DFT results

r2SCAN+rVV10 predicts that the (100) 180° DW in polar Pca21-phase ZrO2 (with the tetragonal pattern reversed and the polar layers in register, strained across the polar axis by 0% along a and +3% along b) has a mean bond length of Zr (inside a domain) of 2.175 Å, a mean bond length of Zr (at the wall) of 2.181 Å and a mean bond length of Zr (at the moving wall's transition state) of 2.175 Å.